InSiP<sub>3</sub> [Pnma], point defect As<sub>P</sub>, site 4c at 0.13 0.25 0.1, in the growth that favours it most by r2SCAN with HSE06 band edges -> formation energy with Fermi level in mid gap 0.18 eV
CuZnGaSe<sub>3</sub> [Cm], point defect Cr<sub>Zn</sub>, in the growth that favours it most by r2SCAN with HSE06 band edges -> formation energy with Fermi level at valence band top (charge +2) 1.48 eV, formation energy with Fermi level at valence band top (charge +1) 0.75 eV, formation energy with Fermi level at valence band top (charge 0) 1.02 eV, formation energy with Fermi level at valence band top (charge -1) 2.15 eV
K2(OH)Br [P21/m], (100) surface, ending in H over Br by r²SCAN -> outer atoms move out from slab middle (H) 0.17 Å
Ca2RhCuGa [Imm2], (110) surface, ending in half a plane of Ga over Ca by r²SCAN -> work function 2.97 eV
Ba<sub>8</sub>Bi<sub>4</sub>OF<sub>2</sub>(0 0 1) surface [I4/mmm], outermost layer Ba, subsurface Bi by r2SCAN+rVV10 -> mean surface energy 0.41 J/m², mean tensile surface stress averaged over directions 0.7 N/m
Pr4Ga2O9 [P21/c], interstitial O by r2SCAN with HSE06 band edges -> unpaired electrons (charge +2) 0.00, unpaired electrons (charge +1) 1, unpaired electrons (charge 0) 0.00, unpaired electrons (charge -2) 0.00
barium cobalt arsenate(01-15) surface [R-3], outermost layer O, subsurface O, from the bulk band edges by r2SCAN+U -> electron affinity 4.05 eV
In2O3, Sb migration by the interstitial mechanism, bixbyite, charge +3 by RPA+ on r2SCAN's orbitals (remark: In r2SCAN a form with the displaced host atom further from the guest, or the host further rearranged, lies up to 0.4 eV below the lowest compact form; this method missed its lab check) -> migration barrier (in all three dimensions) 1.35 eV
MgZnSe<sub>2</sub> [Cm], point defect V<sub>Mg</sub>, site 2a at 0 0 0 by HSE (remark: further charges may be stable) -> transition level above valence band (+2/0) 0.79 eV, transition level below conduction band (+2/0) 2.21 eV, transition level above valence band (0/-1) 0.89 eV, transition level below conduction band (0/-1) 2.10 eV, transition level above valence band (-1/-2) 1.20 eV, transition level below conduction band (-1/-2) 1.80 eV
ZnSc<sub>2</sub>O<sub>4</sub> [Fd-3m], point defect V<sub>Zn</sub> by r2SCAN with HSE06 band edges -> transition level above valence band (-1/-2) 1.05 eV, transition level below conduction band (-1/-2) 3.83 eV
monoclinic HfO2 [P21/c], vacancy of Hf next to a vacancy of O by HSE (remark: v_Hf(-4) may not be converged) -> binding energy (positive if they attract) (v_Hf(-4) + v_O(+2) → v_Hf–v_O(-2)) 3.44 eV, binding energy (positive if they attract) (v_Hf(-4) + v_O(+1) → v_Hf–v_O(-3)) 1.93 eV
CaPdTeO<sub>6</sub>(0001) surface [P-31c], outermost layer half a layer of Ca, subsurface 3 O, from the bulk band edges by HSE -> electron affinity 2.37 eV
K<sub>2</sub>ThSeS<sub>2</sub> [C2/m], point defect V<sub>K</sub>, site 2a at 0 0 0 by r2SCAN+rVV10 with HSE06 band edges (remark: further charges may be stable) -> emission width at 300 K (electron capture at charge 0) 0.44 eV
Cd<sub>4</sub>Te<sub>3</sub>Se(0 1 0) surface [Pmm2], outermost layer CdTe, subsurface CdTe and CdTe, from the bulk band edges by HSE -> ionization potential 5.74 eV
InSiO3 [P-31m] by r²SCAN -> energy above hull 74 meV/atom, cohesive energy 5.49 eV/atom, density 4.75 g/cm³
CuPt2S4 [P2/m], N on S's site, site 4o at 0.28 0.27 0.23 by r2SCAN with HSE06 band edges -> transition level above valence band (0/-1) 0.03 eV, transition level below conduction band (0/-1) 0.87 eV
Ba<sub>4</sub>YSbO<sub>8</sub>(0 1 0) surface [Cmmm], outermost layer O, subsurface Ba<sub>2</sub>O, from the bulk band edges by HSE -> ionization potential 4.56 eV
CdZn<sub>3</sub>Se<sub>4</sub> [Amm2], point defect Li<sub>Cd</sub>, in the growth that favours it most by r2SCAN+rVV10 with HSE06 band edges -> formation energy with Fermi level in mid gap -0.06 eV
Ba<sub>5</sub>Nb<sub>2</sub>O<sub>10</sub>(0 1 0) surface [Cmc2<sub>1</sub>], outermost layer half a layer of Ba, subsurface half a layer of Ba and O by r²SCAN -> calculated gap at face 2.84 eV
iron trialuminide [P4<sub>2</sub>/mnm], point defect V<sub>Al</sub>, site 4c at 0 0.5 0 by r2SCAN with HSE06 band edges (remark: further charges may be stable) -> unpaired electrons (charge -2) 1
Mg<sub>4</sub>PdAu<sub>3</sub>(0001) surface [R-3m], outermost layer Au, subsurface Mg, Au and Mg and, on the other side, outermost layer Mg, subsurface Au and Mg by r²SCAN -> mean surface energy 1.08 J/m², mean tensile surface stress averaged over directions 0.6 N/m
thorium oxide telluride(0 0 1) surface [P4/nmm], outermost layer Te, subsurface Th by r²SCAN -> surface energy 0.06 J/m²
Ru<sub>0.125</sub>Ta<sub>2.875</sub>N<sub>5</sub> [Cmcm], random substitutional alloy by r²SCAN -> mean nearest neighbour distances (Ta–N) 2.09 Å, mean nearest neighbour distances (Ru–N) 2.06 Å
rhombohedral gadolinium oxide fluoride(01-12) surface, outermost layer OF, subsurface Gd by r²SCAN -> outer atoms move out from slab middle (F) 0.10 Å, outer atoms move out from slab middle (O) -0.10 Å
NbAs [I41md], dilute Ti solute by r²SCAN (remark: it replaces Nb) -> heat of solution at saturation 0.29 eV, change of volume -0.9 Å³ per solute atom
BaNi<sub>4</sub>O<sub>8</sub>(01-12) surface [R-3m], outermost layer O, subsurface O and 2 Ni, from the bulk band edges by HSE -> electron affinity 5.28 eV
w-aluminium nitride, Ca<sub>Al</sub>–V<sub>Al</sub> center by r²SCAN (remark: the host may rearrange around Ca_Al–v_Al(0); the host may rearrange around Ca_Al–v_Al(-1); Ca_Al–v_Al can rearrange into a lower defect) -> transition level above valence band (0/-1) 1.28 eV
hexagonal boron nitride, Be<sub>B</sub>–V<sub>B</sub> center by r²SCAN (remark: Be_B–v_B(-3) may not be converged; Be_B–v_B can rearrange into a lower defect; v_B can rearrange into a lower defect) -> binding energy (positive if they attract) (Be_B(-1) + v_B(-2) → Be_B–v_B(-3)) -1.03 eV
ZnTe [F-43m], Ta on Zn's site by DD-RSH-CAM -> emission width at 300 K (hole capture at charge 0) 0.28 eV
YNiP(10-14) surface [P6<sub>3</sub>/mmc], outermost layer NiP, subsurface 2 Y by r²SCAN -> outer atoms move out from slab middle (Ni) -0.18 Å, outer atoms move out from slab middle (P) -0.15 Å
half-Heusler TaPtGa, point defect Al<sub>Ga</sub>, in the growth that favours it most by r2SCAN with HSE06 band edges -> formation energy with Fermi level in mid gap 0.07 eV
Nb<sub>2</sub>SiSe<sub>4</sub> [P2<sub>1</sub>/c] by r2SCAN+rVV10 -> exfoliation energy 20.2 meV/Å², exfoliation energy 67 meV/atom, layer ionisation energy 4.96 eV, layer electron affinity 4.46 eV